[r²SCAN] rhombohedral Ba6In5N(10-11) surface (space group R-3c), terminated by a half-occupied layer of N over In: work function = 2.87 eV
[r²SCAN] orthorhombic CaSeO4(110) surface (space group Cmce), terminated by O over O and CaSe: surface energy = 0.52 J/m2
[r2SCAN with HSE06 band edges] cubic Ba2InSbO6 (space group Fm-3m), substitutional F impurity at the O site (F_O), in the growth limit that most favours this defect: formation energy with Fermi level in mid gap = -0.58 eV
[r²SCAN] KSb(PO4)2 (space group R-3), neutral K vacancy, K-rich: formation energy = 6.69 eV
[HSE] rhombohedral Al2O3 (space group R-3c), migration of the C interstitial, corundum, doubly negative: migration barrier (in all three dimensions) = 2.08 eV
[DD-RSH-CAM] rhombohedral ordered CdTe0.25Se0.75 (space group R3m), H interstitial defect (H_i): transition level above valence band (+1/0) = 1.30 eV, transition level below conduction band (+1/0) = 0.01 eV
[r2SCAN+U] monoclinic Ba5V5O14 (space group C2/m), neutral missing O atom (Va_O), under O-rich conditions, 4i site with fractional coordinates 0.33, 0, 0.01: formation energy = 5.23 eV
[r2SCAN+rVV10] ZrS2.25Se0.75 (space group P2_1/m), randomly mixed alloy: formation energy = -1.38 eV/atom
[r2SCAN with HSE06 band edges] chalcopyrite CuAlS2, antisite Cu on the Al sublattice (Cu_Al) (remark: further charges may be stable): unpaired electrons (charge 0) = 2, unpaired electrons (charge -1) = 1, unpaired electrons (charge -2) = 0.00
[r²SCAN] LaCo2AsN (space group Cmcm), (001) surface, ending in half a plane of LaAs over Co: moment within spheres of topmost atoms (Co) = 1.69 μB
[HSE] monoclinic SrCa2SnTe4(10-1) surface (space group P2/m), terminated by SrCaTe2 over CaSnTe2, from the bulk band edges: electron affinity = 2.07 eV
[HSE] Ga2SiS (space group I-42d), Si on Ga's site: transition level above valence band (+1/-1) = 1.66 eV, transition level below conduction band (+1/-1) = 0.46 eV
[r²SCAN] orthorhombic Ti2Pd3(100) surface (space group Cmcm), terminated by Pd over Ti: outer atoms move out from slab middle (Pd) = 0.05 Å
[r2SCAN with HSE06 band edges] orthorhombic Sc2Mo3O12, substitutional C impurity at the O site (C_O), 8d site (0.17, 0.36, 0.2) (remark: further charges may be stable): unpaired electrons (charge +4) = 0.00, unpaired electrons (charge +3) = 1, unpaired electrons (charge +2) = 0.00, unpaired electrons (charge +1) = 1, unpaired electrons (charge 0) = 0.00, unpaired electrons (charge -1) = 1
[r²SCAN] orthorhombic NiBi (space group Cmcm), isolated Mn solute atom (remark: it replaces Ni): heat of solution at saturation = 0.83 eV, change of volume = 8.7 Å³ per solute atom, solute moment = 3.8 μB
[r²SCAN] orthorhombic Mg(OH)F(001) surface (space group Pnma), terminated by H over a half-occupied layer of F, O and 2 Mg, from the bulk band edges: ionization energy = 6.86 eV